Computed values

formula; symmetry; functional; superconducting temperature by isotropic Eliashberg theory [K]
Zr3Co3Ga; Cmcm; isotropic Eliashberg theory in r²SCAN; 1.0